Relaxed structures from a DFT study of interstitial Zn at the Ga core of the perfect 60° dislocation in GaAs (F-43m)

They can include metastable forms and reference structures, such as a clean host or a free molecule. Learned potentials proposed many of the starting structures, and made any amorphous part.

The defect in the dipole's cell (As288Ga288Zn, charge -1, net moment 1 μB), relaxed in r2SCAN:
577
Lattice="18.9511 -19.7375 -0.8986 22.6495 19.7375 0.508 0 0 16.0337" pbc="T T T"
As 24.765 -0.44 -0.204
Ga 26.983 0.478 -0.194
As 23.005 -3.711 0.019
Ga 18.329 -2.882 0.003
Ga 25.311 -2.865 0.028
Ga 23.172 -6.17 0.144
As 16.093 -3.758 0.087
As 20.648 -16.853 0.201
Ga 23.026 -16.019 0.201
As 23.188 -13.552 0.232
As 25.605 -10.267 0.232
Ga 20.92 -9.451 0.221
As 20.866 -6.993 0.164
As 27.957 -6.906 0.213
Ga 16.259 -6.199 0.222
As 30.356 -3.412 0.22
Ga 16.113 -16.036 0.25
As 16.268 -13.584 0.317
Ga 25.552 -12.757 0.251
Ga 18.572 -12.741 0.258
As 18.616 -10.286 0.263
Ga 27.951 -9.425 0.274
Ga 30.303 -5.973 0.287
Ga 14.056 -9.49 0.38
As 14.003 -7.067 0.386
Ga 11.642 -3.022 0.413
As 11.137 -0.647 0.385
As 11.772 -10.303 0.504
Ga 32.924 -2.709 0.467
Ga 9.468 -6.373 0.617
As 40.449 -0.434 0.647
As 33.585 -0.296 0.604
Ga 35.967 0.429 0.639
As 7.156 -7.052 0.721
As 9.468 -3.989 0.74
As 36.455 2.86 0.815
Ga 5.171 -2.853 0.871
Ga 34.423 7.025 0.95
Ga 1.212 0.447 1.037
Ga 32.09 3.937 1.005
As 32.11 6.333 1.05
As 5.715 -0.437 1.067
Ga 8.139 0.332 1.065
As 8.822 2.747 1.137
As 29.853 3.105 1.223
Ga 29.804 10.277 1.162
Ga 11.355 3.454 1.268
As 11.311 6.007 1.253
Ga 13.648 6.927 1.331
Ga 27.545 7.081 1.258
As 13.653 9.45 1.278
As 27.51 9.502 1.266
Ga 15.999 10.273 1.347
As 16.063 12.762 1.344
Ga 25.327 13.594 1.341
Ga 25.428 3.737 1.432
As 18.399 6.151 1.416
As 25.298 6.187 1.366
Ga 20.706 6.98 1.414
As 20.664 9.443 1.379
Ga 22.968 10.284 1.356
As 23.024 12.742 1.377
Ga 18.423 13.558 1.388
As 18.627 16.021 1.441
As 25.504 16.046 1.414
As 16.247 2.834 1.472
As 23.191 2.859 1.529
Ga 18.551 3.684 1.506
Ga 21.001 16.868 1.452
As 14.439 -0.545 1.55
Ga 16.668 0.385 1.68
As 21.341 -0.443 1.773
Ga 23.595 0.417 1.769
Ga 30.266 0.743 1.772
As 28.156 -0.357 1.893
As 19.511 -3.719 2.03
Ga 21.787 -2.883 1.995
As 26.586 -3.663 2.078
Ga 14.927 -2.932 2.073
Ga 28.918 -2.743 2.135
As 17.195 -16.88 2.242
Ga 19.531 -16.02 2.211
Ga 22.033 -12.732 2.237
As 22.085 -10.268 2.227
Ga 24.416 -9.451 2.226
As 17.412 -7.018 2.227
As 24.378 -6.979 2.166
Ga 19.69 -6.173 2.161
Ga 26.704 -6.135 2.194
As 19.703 -13.562 2.255
Ga 15.164 -12.74 2.335
As 29.115 -10.311 2.297
Ga 17.472 -9.464 2.272
As 31.476 -6.882 2.314
As 15.188 -10.304 2.369
Ga 12.863 -6.271 2.408
Ga 33.854 -6.115 2.441
As 12.745 -3.858 2.397
Ga 10.628 -9.531 2.532
As 34.024 -3.63 2.485
As 10.607 -7.13 2.593
Ga 36.46 -2.86 2.551
Ga 32.524 0.683 2.64
As 36.998 -0.434 2.651
Ga 39.37 0.422 2.657
Ga 6.07 -6.208 2.75
As 6.158 -3.776 2.849
Ga 8.46 -3.095 2.787
Ga 35.429 3.766 2.84
As 35.523 6.193 2.93
As 2.284 -0.409 3.034
As 33.143 3.041 2.96
As 9.051 -0.728 3.091
Ga 4.658 0.442 3.069
As 5.206 2.87 3.101
Ga 7.653 3.626 3.135
Ga 30.977 7.099 3.084
As 30.955 9.505 3.141
Ga 28.732 3.903 3.233
As 7.757 6.118 3.161
As 28.694 6.314 3.247
Ga 10.136 6.897 3.236
As 12.664 2.706 3.312
Ga 12.485 10.325 3.262
Ga 26.387 10.305 3.288
As 26.421 12.743 3.327
Ga 13.143 0.234 3.432
Ga 14.985 3.636 3.432
As 14.873 6.123 3.36
As 21.874 6.158 3.426
Ga 17.202 6.965 3.404
Ga 24.154 7.004 3.375
As 17.175 9.443 3.36
As 24.105 9.456 3.352
Ga 19.504 10.263 3.38
As 19.57 12.729 3.389
Ga 21.897 13.569 3.387
As 22.1 16.026 3.447
Ga 24.434 16.897 3.431
As 19.758 2.857 3.54
As 26.564 2.921 3.461
Ga 22.034 3.7 3.521
As 17.888 -0.447 3.734
Ga 20.149 0.409 3.739
As 24.771 -0.433 3.833
Ga 26.979 0.508 3.816
As 23.004 -3.709 4.032
Ga 18.33 -2.881 4.013
Ga 25.31 -2.864 4.041
As 16.094 -3.757 4.096
As 20.645 -16.854 4.207
Ga 23.024 -16.02 4.208
As 23.186 -13.554 4.241
As 25.602 -10.27 4.241
Ga 20.919 -9.452 4.229
As 20.865 -6.993 4.174
As 27.953 -6.916 4.221
Ga 16.26 -6.197 4.231
Ga 23.172 -6.17 4.155
As 30.329 -3.429 4.198
Ga 16.109 -16.039 4.259
As 16.265 -13.584 4.325
Ga 25.55 -12.76 4.26
Ga 18.569 -12.741 4.266
As 18.615 -10.286 4.271
Ga 27.949 -9.432 4.283
Ga 30.295 -5.98 4.284
Ga 14.059 -9.487 4.388
As 14.005 -7.064 4.395
Ga 11.643 -3.023 4.422
As 11.137 -0.648 4.395
As 11.776 -10.297 4.513
Ga 32.876 -2.731 4.477
Ga 9.469 -6.374 4.625
As 40.448 -0.436 4.649
As 33.499 -0.31 4.636
As 7.157 -7.054 4.729
As 9.468 -3.99 4.749
Ga 35.909 0.438 4.651
As 36.447 2.863 4.825
Ga 5.172 -2.852 4.877
Ga 1.212 0.447 5.043
Ga 32.122 3.949 5.002
Ga 34.43 7.032 4.957
As 5.717 -0.436 5.073
Ga 8.14 0.333 5.072
As 8.822 2.747 5.145
As 32.12 6.343 5.061
As 29.879 3.129 5.212
Ga 29.806 10.274 5.169
Ga 11.355 3.454 5.277
As 11.311 6.006 5.261
Ga 13.648 6.925 5.34
Ga 27.553 7.068 5.277
As 13.654 9.445 5.286
As 27.514 9.493 5.278
As 16.064 12.758 5.348
Ga 25.326 13.597 5.343
As 18.398 6.151 5.423
As 25.3 6.19 5.381
Ga 20.705 6.98 5.423
As 20.663 9.443 5.385
Ga 15.999 10.271 5.354
Ga 22.966 10.286 5.359
As 23.024 12.743 5.381
Ga 18.424 13.556 5.395
As 18.629 16.019 5.447
As 25.504 16.048 5.418
As 16.246 2.835 5.482
As 23.201 2.861 5.547
Ga 18.55 3.684 5.518
Ga 25.439 3.742 5.468
Ga 21.002 16.866 5.46
As 14.44 -0.544 5.559
Ga 16.669 0.386 5.69
As 21.344 -0.44 5.791
As 28.258 -0.356 5.818
Ga 23.599 0.419 5.801
As 19.512 -3.717 6.04
Ga 21.789 -2.88 6.01
Ga 30.261 0.895 6.035
As 26.598 -3.651 6.087
Ga 14.928 -2.931 6.082
Ga 28.946 -2.765 6.137
As 17.197 -16.88 6.249
Ga 19.533 -16.019 6.219
Ga 22.034 -12.73 6.245
As 22.087 -10.265 6.236
Ga 24.418 -9.447 6.235
As 17.413 -7.015 6.235
As 24.383 -6.973 6.175
Ga 19.691 -6.17 6.17
Ga 26.711 -6.128 6.201
As 19.704 -13.561 6.263
Ga 15.17 -12.734 6.345
As 29.114 -10.314 6.306
Ga 17.475 -9.461 6.281
As 31.473 -6.889 6.314
As 15.191 -10.299 6.377
Ga 12.864 -6.269 6.417
Ga 33.853 -6.127 6.445
As 12.746 -3.856 6.406
Ga 10.63 -9.528 6.541
As 34.02 -3.645 6.48
As 10.608 -7.128 6.602
Ga 36.455 -2.866 6.554
As 36.992 -0.436 6.639
Ga 39.37 0.423 6.654
Ga 32.573 0.711 6.699
Ga 6.07 -6.204 6.756
Ga 8.461 -3.093 6.795
As 6.158 -3.773 6.856
Ga 35.444 3.781 6.853
As 35.529 6.205 6.941
As 2.287 -0.411 7.038
As 33.158 3.07 6.978
As 9.051 -0.726 7.099
Ga 4.66 0.441 7.075
As 5.206 2.869 7.109
Ga 7.653 3.625 7.143
Ga 30.982 7.105 7.093
As 30.957 9.509 7.15
As 7.757 6.116 7.17
Ga 10.136 6.895 7.245
As 12.663 2.707 7.321
Ga 28.767 3.876 7.269
As 28.709 6.295 7.265
Ga 12.484 10.321 7.268
Ga 26.382 10.321 7.286
As 26.419 12.755 7.33
Ga 13.143 0.236 7.44
Ga 14.983 3.637 7.441
As 14.873 6.124 7.369
As 21.873 6.16 7.433
Ga 17.202 6.965 7.412
Ga 24.147 7.019 7.38
As 17.175 9.442 7.368
As 24.102 9.468 7.356
Ga 19.505 10.262 7.388
As 19.571 12.728 7.396
Ga 21.899 13.566 7.395
Ga 24.437 16.895 7.438
As 19.76 2.859 7.549
As 26.591 2.906 7.476
Ga 22.038 3.7 7.536
As 22.103 16.024 7.453
As 17.89 -0.444 7.744
As 24.831 -0.421 7.837
Ga 20.15 0.411 7.754
Ga 27.072 0.484 7.801
As 23.013 -3.701 8.042
Ga 18.332 -2.878 8.023
As 16.096 -3.754 8.105
Ga 25.322 -2.857 8.054
As 20.647 -16.853 8.214
Ga 23.026 -16.02 8.216
As 23.187 -13.553 8.249
As 25.603 -10.269 8.249
Ga 20.922 -9.448 8.238
As 20.869 -6.988 8.182
As 27.953 -6.914 8.231
Ga 16.262 -6.195 8.24
Ga 23.176 -6.163 8.164
As 30.339 -3.449 8.208
Ga 16.121 -16.035 8.27
As 16.271 -13.581 8.334
Ga 25.551 -12.759 8.268
Ga 18.574 -12.738 8.276
As 18.618 -10.283 8.28
Ga 27.949 -9.431 8.291
Ga 30.3 -5.992 8.288
Ga 14.061 -9.484 8.397
As 14.006 -7.061 8.404
Ga 11.643 -3.02 8.43
As 11.137 -0.646 8.402
As 11.778 -10.294 8.522
Ga 32.876 -2.768 8.477
Ga 9.471 -6.369 8.633
As 33.56 -0.355 8.627
As 40.454 -0.436 8.645
As 7.157 -7.045 8.736
Ga 35.963 0.44 8.66
As 9.469 -3.986 8.757
As 36.46 2.869 8.835
Ga 5.172 -2.853 8.886
Ga 1.217 0.447 9.044
Ga 32.11 3.958 9.016
Ga 34.432 7.036 8.968
As 5.716 -0.437 9.082
Ga 8.139 0.333 9.081
As 32.12 6.351 9.074
As 8.821 2.747 9.154
Ga 29.806 10.285 9.175
As 29.893 3.096 9.281
Ga 11.354 3.454 9.286
As 11.311 6.006 9.271
Ga 13.647 6.927 9.349
Ga 27.54 7.103 9.261
As 13.652 9.448 9.295
As 27.509 9.519 9.273
As 18.398 6.153 9.432
As 25.297 6.206 9.373
Ga 20.706 6.982 9.43
As 20.664 9.445 9.394
Ga 15.999 10.269 9.362
Ga 22.967 10.286 9.37
As 23.024 12.743 9.391
As 16.064 12.755 9.356
Ga 18.424 13.553 9.401
Ga 25.327 13.596 9.353
As 18.63 16.017 9.449
As 25.505 16.047 9.428
As 16.246 2.837 9.49
As 23.218 2.859 9.548
Ga 18.55 3.686 9.524
Ga 25.453 3.763 9.478
Ga 21.004 16.865 9.465
As 14.439 -0.542 9.566
Ga 16.666 0.388 9.697
As 21.371 -0.43 9.79
As 28.3 -0.372 9.828
Ga 23.644 0.414 9.823
As 19.519 -3.712 10.048
Ga 21.796 -2.871 10.019
As 26.602 -3.646 10.1
Ga 14.929 -2.928 10.09
Ga 28.95 -2.749 10.132
Ga 19.539 -16.017 10.228
As 22.089 -10.264 10.245
Ga 24.419 -9.444 10.243
As 17.416 -7.012 10.244
As 24.384 -6.971 10.184
Ga 19.694 -6.166 10.179
Ga 26.71 -6.119 10.21
Ga 30.292 0.845 10.175
As 17.205 -16.878 10.26
As 19.707 -13.56 10.272
Ga 22.037 -12.728 10.254
As 29.114 -10.311 10.315
Ga 17.477 -9.458 10.289
As 31.473 -6.883 10.328
Ga 15.175 -12.73 10.354
As 15.194 -10.296 10.386
Ga 12.868 -6.264 10.426
As 12.748 -3.852 10.414
Ga 10.637 -9.516 10.55
Ga 33.855 -6.131 10.455
As 34.029 -3.652 10.488
As 10.612 -7.119 10.61
Ga 36.467 -2.87 10.559
As 37.035 -0.445 10.642
Ga 39.398 0.422 10.658
Ga 32.697 0.715 10.665
Ga 6.07 -6.205 10.766
Ga 8.46 -3.093 10.804
As 6.158 -3.773 10.866
Ga 35.462 3.787 10.866
As 2.284 -0.41 11.046
As 33.169 3.089 10.984
As 35.534 6.21 10.951
As 9.049 -0.726 11.108
Ga 4.658 0.441 11.083
As 5.206 2.87 11.117
Ga 30.983 7.134 11.096
Ga 7.653 3.625 11.152
Ga 28.733 3.995 11.246
As 7.757 6.118 11.178
As 30.963 9.534 11.157
As 12.663 2.708 11.329
As 28.695 6.386 11.253
Ga 10.136 6.897 11.254
Ga 12.484 10.326 11.279
Ga 26.384 10.315 11.299
As 26.42 12.751 11.342
Ga 13.142 0.236 11.449
Ga 14.983 3.638 11.449
As 14.873 6.125 11.378
As 21.875 6.161 11.438
Ga 17.202 6.966 11.421
Ga 24.154 7.013 11.387
As 17.175 9.443 11.378
As 24.104 9.463 11.367
Ga 19.505 10.263 11.397
As 19.57 12.729 11.405
Ga 21.898 13.567 11.404
Ga 24.436 16.896 11.447
As 26.603 2.937 11.45
Ga 22.039 3.701 11.527
As 22.102 16.026 11.461
As 19.76 2.86 11.552
As 17.891 -0.444 11.746
Ga 20.152 0.41 11.745
Zn 27.073 0.549 11.725
As 24.87 -0.391 11.854
As 23.021 -3.7 12.049
Ga 18.331 -2.879 12.029
As 16.096 -3.754 12.112
Ga 25.318 -2.817 12.054
As 20.65 -16.853 12.225
Ga 23.027 -16.019 12.226
Ga 20.922 -9.447 12.247
As 20.87 -6.988 12.19
As 27.957 -6.905 12.238
Ga 16.262 -6.195 12.248
Ga 23.176 -6.159 12.172
As 30.339 -3.415 12.223
Ga 16.126 -16.033 12.28
As 16.272 -13.58 12.343
As 23.188 -13.552 12.258
Ga 25.552 -12.757 12.277
Ga 18.576 -12.737 12.285
As 18.618 -10.283 12.289
As 25.605 -10.266 12.258
Ga 27.951 -9.424 12.3
Ga 30.301 -5.97 12.302
Ga 14.062 -9.483 12.407
As 14.007 -7.061 12.412
Ga 11.643 -3.02 12.439
As 11.136 -0.646 12.411
As 11.778 -10.291 12.531
Ga 32.892 -2.76 12.482
Ga 9.47 -6.37 12.643
As 33.647 -0.359 12.609
As 7.157 -7.046 12.747
As 40.458 -0.436 12.661
Ga 36.019 0.434 12.661
As 9.468 -3.987 12.766
Ga 30.325 0.84 12.835
As 36.469 2.867 12.846
Ga 5.17 -2.852 12.896
Ga 32.098 3.982 13.012
Ga 34.433 7.039 12.977
As 5.712 -0.436 13.092
Ga 8.136 0.333 13.09
Ga 1.218 0.447 13.057
As 32.116 6.369 13.076
As 8.821 2.747 13.162
As 29.843 3.199 13.24
Ga 29.805 10.283 13.188
Ga 11.354 3.455 13.294
As 11.311 6.007 13.279
Ga 27.537 7.098 13.285
As 13.653 9.45 13.305
As 27.508 9.515 13.294
Ga 25.446 3.747 13.425
As 18.399 6.152 13.44
As 25.295 6.197 13.393
Ga 13.647 6.928 13.358
Ga 20.707 6.981 13.436
As 20.664 9.444 13.403
Ga 16 10.271 13.373
Ga 22.968 10.285 13.379
As 23.023 12.743 13.401
As 16.063 12.757 13.369
Ga 18.424 13.554 13.411
Ga 25.327 13.596 13.363
As 25.503 16.047 13.437
As 16.246 2.836 13.497
As 23.206 2.864 13.548
Ga 18.551 3.685 13.528
As 18.633 16.017 13.461
Ga 21.006 16.867 13.475
As 14.44 -0.544 13.574
Ga 16.669 0.386 13.702
As 21.343 -0.438 13.793
Ga 23.601 0.415 13.76
As 28.324 -0.349 13.933
Ga 21.788 -2.878 14.016
As 19.513 -3.717 14.055
As 26.611 -3.631 14.101
Ga 14.928 -2.931 14.098
Ga 19.539 -16.017 14.237
As 24.389 -6.966 14.19
Ga 19.691 -6.171 14.186
Ga 26.716 -6.11 14.218
Ga 28.971 -2.756 14.189
As 17.207 -16.879 14.27
As 19.708 -13.559 14.281
Ga 22.038 -12.727 14.262
As 22.091 -10.262 14.253
As 29.115 -10.309 14.323
Ga 17.473 -9.463 14.298
Ga 24.422 -9.441 14.251
As 17.413 -7.017 14.252
As 31.472 -6.873 14.339
Ga 15.166 -12.74 14.362
As 15.189 -10.304 14.395
Ga 12.864 -6.27 14.434
As 12.746 -3.857 14.422
Ga 33.854 -6.12 14.466
As 34.029 -3.639 14.502
Ga 10.627 -9.528 14.559
As 10.607 -7.128 14.619
Ga 36.468 -2.864 14.569
Ga 32.676 0.704 14.571
As 37.037 -0.442 14.669
Ga 39.396 0.421 14.675
Ga 6.069 -6.205 14.776
Ga 8.46 -3.093 14.813
As 6.157 -3.773 14.875
Ga 35.432 3.764 14.869
As 33.126 3.069 14.974
As 35.523 6.193 14.957
As 9.05 -0.726 15.116
As 2.282 -0.41 15.06
Ga 4.656 0.441 15.095
As 5.206 2.869 15.127
Ga 30.968 7.105 15.112
Ga 7.653 3.626 15.161
As 7.758 6.118 15.187
As 30.953 9.51 15.168
As 12.664 2.707 15.337
Ga 28.724 3.899 15.292
As 28.687 6.314 15.268
Ga 10.136 6.898 15.262
Ga 12.484 10.331 15.288
Ga 26.382 10.318 15.313
Ga 30.324 0.272 15.361
As 14.874 6.124 15.386
As 21.873 6.16 15.449
Ga 17.203 6.966 15.429
Ga 24.15 7.012 15.398
As 17.176 9.444 15.387
As 24.103 9.463 15.379
Ga 19.506 10.263 15.406
As 19.57 12.729 15.416
As 26.419 12.753 15.353
Ga 21.898 13.567 15.414
Ga 13.143 0.235 15.456
As 26.56 2.901 15.466
Ga 14.985 3.637 15.457
Ga 22.035 3.702 15.532
As 22.1 16.026 15.473
Ga 24.435 16.895 15.457
As 19.758 2.858 15.56
As 17.887 -0.447 15.757
Ga 20.146 0.41 15.755
